Simulation summary

Ba2TeS (space group P4/mmm) by PET-OMAD-S+D3(BJ) (machine-learned potential) -> V/N 36 Å³/atom
ThK2I6 (space group P-31m) by RS-DDH -> theoretical bandgap energy 5.4 eV
CdZn5S4Te2 (space group Cm) by HSE06 hybrid DFT -> V/N 24 Å³/atom
WV (space group Fd-3m) by SCAN -> theoretical bandgap energy 0.0 eV
SrPbCu2O2S2 (space group P3m1) by optPBE-vdW -> heat of formation -1.2 eV atom⁻¹
SnHfS3Te (space group P3m1) by DFT-LDA -> theoretical bandgap energy 0.0 eV
GaSb3STe5 (space group R3m), under an applied pressure of 2 GPa by rVV10 -> theoretical bandgap energy 0.0 eV
CdZr2Sc2 (space group I4/mmm) by MACE-MPA-0 (machine-learned potential) -> lowest zone-center optical phonon frequency (negative if imaginary) 75.59 cm^-1
GaRuMg (space group Pmmm) by DFT-LDA -> heat of formation -0.2 eV atom⁻¹
ZnLi2GeSe4 (space group I-42m) by r2SCAN meta-GGA -> heat of formation -0.9 eV atom⁻¹
monocalcium aluminate (CaAl2O4) (space group P21/m), (001) biaxial strain, ε = -1.6% by DFT-LDA -> theoretical Eg (direct) 5.046 eV
CuLu2La (space group P4mm) by SevenNet-l3i5 (machine-learned potential) -> heat of formation -0.1 eV atom⁻¹
V3Ta3N4 (space group P4mm) by DFT (PBEsol) -> heat of formation -1.1 eV atom⁻¹
CSbO3 (space group R-3m) by DFT-LDA (remark: without LO-TO splitting) -> highest Γ-point phonon frequency 1518 cm^-1
AlGa2N3 (space group Imm2), (001) biaxial strain, ε = -1% by r2SCAN meta-GGA -> a-axis lattice constant 3.122 Å, lattice constant b 9.368 Å, c-axis lattice parameter 4.503 Å, density 5.257 g/cm³, mean nearest-neighbour (NN) spacing 1.901 Å, shortest Al–neighbor distance in the first coordination shell 1.877 Å
Zr2S (space group P-3m1) by HSE06 hybrid DFT -> V/N 20 Å³/atom
NbTaSrBa3O9 (space group P3m1) by AM05 -> heat of formation -3.1 eV atom⁻¹
Cu4W (space group I4/mmm) by DFT (PBEsol) -> electrical resistivity at 300 K 8 μΩ·cm
Sc2InAlN4 (space group P3m1) by DFT (PBEsol) -> mean long-wavelength refractive index 2.540
HfSc2SrO6 (space group P-3m1) by PET-OMat-S (machine-learned potential) -> Hill shear modulus 51.49 GPa, VRH Young's modulus 137.8 GPa, single-crystal elastic constant C11 199.0 GPa, single-crystal elastic constant C12 99.17 GPa, single-crystal elastic constant C13 111.0 GPa, single-crystal elastic constant C33 241.3 GPa
ZrTe2 (space group R-3m) by r2SCAN+rVV10 -> V/N 32 Å³/atom
Al3Ca2Ge (space group P-6m2) by HSE06 hybrid DFT -> electronic DOS in a window of about ±0.2 eV centered on the Fermi energy 0.349 states/eV per atom
Sn2BaGe2 (space group I4/mmm) by DFT (PBEsol) -> V/N 28 Å³/atom
Sc2AsPSe8 (space group P1) by r2SCAN+D3(BJ) (remark: doubtful) -> CBM effective mass 0.76 m₀
InB4NAs4 (space group R3m), (10-10) biaxial strain, ε = -2.4% by DFT (PBEsol) -> lowest zone-center optical phonon frequency (negative if imaginary) 60.16 cm^-1
RhNiBaP2 (space group I-4m2) by HSE06 hybrid DFT -> theoretical bandgap energy 0.0 eV
Ga2B4As3Sb3 (space group P3m1), (0001) biaxial strain, ε = -1% by HSE06 hybrid DFT -> theoretical bandgap energy 1.0 eV
LiLa5S8 (space group I-4) by DFT (PBEsol) -> ⟨ε∞⟩ 8.195, mean long-wavelength refractive index 2.863, birefringence (ne − no) 0.017
Ca2GeSe4 (space group Ama2) by DFT (PBEsol) -> Debye temperature (elastic) 217.8 K
RuCrZrTi (space group P4mm) by DFT (PBEsol) (remark: without LO-TO splitting) -> highest Γ-point phonon frequency 290 cm^-1
ZrVS4 (space group Cm) by r2SCAN+D3(BJ) -> electronic DOS in a window of about ±0.2 eV centered on the Fermi energy 0.330 states/eV per atom, electron spin polarization in an energy window around EF 66.41 %, highest spin moment of any atom 1.091 μB
A15 AuTa3, (001) biaxial strain, ε = -1% by HSE06 hybrid DFT -> electronic DOS in a window of about ±0.2 eV centered on the Fermi energy 1.087 states/eV per atom, strain energy 5.080 meV per atom, mean biaxial stress (tension positive) -4.764 GPa